First-principles data

Within r2SCAN, Cs3TlK4S4 (Pm) is found to have an avg. distance from Cs to its 13 NNs of 3.836 Å and an avg. distance from Tl to its 13 NNs of 3.795 Å.